{"compound": "phosphorus pentoxide", "space_group": "Fdd2", "measured": "P2O5 (amorphous): optical gap = 8.6 eV (UV absorption edge)", "method": "r²SCAN", "calculated energy band gap [eV]": 6.42}
{"compound": "TiFeRuSi", "space_group": "F-43m", "method": "r²SCAN", "calculated energy band gap [eV]": 0.59}
{"compound": "Ba2W3O10", "space_group": "C2/m", "method": "HSE06", "calculated energy band gap [eV]": 0.94}
{"compound": "titanium(IV) nitrate", "space_group": "P2_1/c", "method": "HSE06", "calculated energy band gap [eV]": 4.69}